* a-InGaZnO4 (cooling rate 270 K/ps), O atom (neighbours Ga at 1.86 Å (which has 4 O), In at 2.12 Å (5 O), In at 2.13 Å (3 O); 2.79 Å from the defect) at an O vacancy holding one H (charge 0; as H on metal; the missing O was bonded to 2 In, 1 Ga and 1 Zn; nearest metals Ga at 1.8 Å, Zn at 1.8 Å, In at 2.3 Å, In at 3.5 Å and In at 3.6 Å): HSE06 on r2SCAN geometries (remark: not checked against measurements; a learned potential made the glass; this form is never the stable one in HSE06) isotropic component of the ¹⁷O hyperfine tensor -36.9 MHz, principal ¹⁷O hyperfine coupling constant of smallest magnitude -26.5 MHz, oxygen-17 principal hyperfine parameter A of intermediate magnitude -27.0 MHz, oxygen-17 principal hyperfine parameter A of largest magnitude -57.3 MHz